| Formula | Case | Method | Remark | Result |
|---|---|---|---|---|
| a-InGaZnO₄ obtained at a quenching rate of 3 K ps⁻¹ | O atom (bonded to 1 In, 2 Ga and 1 Zn; 2.93 Å from the defect) at an O vacancy holding one H (charge -1; as H on metal; the missing O was bonded to 3 In; nearest metals In at 1.9 Å, In at 1.9 Å, In at 2.0 Å, Zn at 2.9 Å and Ga at 3.5 Å) | LAK on r²SCAN geometries | such values missed their lab check; a learned potential made the glass; metals trap two of the electrons, and in HSE06 such forms are almost never as stable as charge +1; includes a lasting rearrangement of the glass | ¹⁷O quadrupole coupling C_Q (eQV_zz/h) 3.20 MHz |
| SiOCH, modeled as methylated amorphous SiO₂ with 2.8 Si-CH₃ and 1.4 OH per nm² | reaction O-H* + Si2H6 → O-SiH2(SiH3)* + H2, slab cell with a surface area of 1.45 nm² | optB88-vdW//r²SCAN+rVV10 | r2SCAN+rVV10 missed its lab check on barriers; one patch of a glass that a learned potential made; the slab may have a lower form | activation barrier relative to the adsorbed state 1.66 eV; apparent activation energy relative to the separated reactants 1.06 eV |